Calculated properties

compound  space group  functional  ΔH_mix relative to WO₂F₂ (Cmcm) and MoO₂F₂ (Cmcm) [meV atom⁻¹]
orthorhombic MoW₃O₈F₈  Imm2  r2SCAN+rVV10  3.510
orthorhombic Mo₃WO₈F₈  Imm2  rev-vdW-DF2  3.370